First-principles data

Task: estimate the HISS result for the IrPt3Ni3(0001) surface (space group R-3) (8.6 Å thick layer) (remark: doubtful).
Answer: workfunction 4.88 eV

Task: estimate the DFT-r2SCAN result for the (001) surface of HfB (space group Cmcm) (8.0 Å film).
Answer: workfunction 3.34 eV

Q: What does DFT-HSE06 give for the Ca3AgIn2(110) surface (space group P4/mmm) (7.8 Å thick layer)?
A: The workfunction is 3.31 eV.

Task: estimate the DFT-r2SCAN result for Sb substituting for Nb in a sheet of HfNb2Se6 (1 in 6).
Answer: workfunction 5.35 eV

Q: What does vdW-DF3-opt1 give for the Ti4Mo3(10-11) surface (space group R-3m) (11.3 Å thick layer)?
A: The workfunction is 3.48 eV.

Q: What does MS0 give for a (100) thin film of CaCo2Si2 (thickness of about 10 Å, with substitution of the outermost Co by Pd)?
A: The workfunction is 3.99 eV.

Q: What does DFT-PBEsol give for the (100) surface of BaCoO3 (space group Cmcm) (5.7 Å film) (remark: doubtful)?
A: The workfunction is 3.47 eV.

Task: estimate the MVS result for an As substitutional on O in a sheet of OsTlOCl4 (substitution level 1/4).
Answer: workfunction 6.75 eV